When the Ca–vacancy complex (Ca_{Al}–V_{Al}) in corundum (Al2O3) is calculated with DFT-r2SCAN (remark: Ca_Al–v_Al(+3) can rearrange into a lower defect; the host may rearrange around Ca_Al–v_Al(+3); Ca_Al–v_Al(+2) can rearrange into a lower defect; the host may rearrange around Ca_Al–v_Al(+2); Ca_Al–v_Al can rearrange into a lower defect), the transition level above valence band (+3/+2) is -0.46 eV.

We ran DD-RSH-CAM on Mn at the Ag position in AuAgCl4 in C2/c, No. 15 (remark: further charges may be stable) and found that its transition level above valence band (+1/0) is 2.19 eV, its transition level below conduction band (+1/0) is 0.71 eV, its transition level above valence band (0/-1) is 2.41 eV and its transition level below conduction band (0/-1) is 0.48 eV.

We ran DFT-HSE06 on F at the S position in Cu2SiS3 in Cmc2_1, No. 36 (position 4a, x/a = 0, y/b = 0.34, z/c = 0.84) (remark: further charges may be stable) and found that its transition level above valence band (+1/-1) is 0.63 eV and its transition level below conduction band (+1/-1) is 1.83 eV.

When a vacancy on the W sublattice in WMg3N4 in Pmn2_1, No. 31 is calculated with DFT-HSE06 (remark: further charges may be stable), the transition level above valence band (+2/+1) is 2.01 eV, the transition level below conduction band (+2/+1) is 2.81 eV, the transition level above valence band (+1/0) is 2.66 eV, the transition level below conduction band (+1/0) is 2.16 eV, the transition level above valence band (0/-1) is 3.58 eV and the transition level below conduction band (0/-1) is 1.25 eV.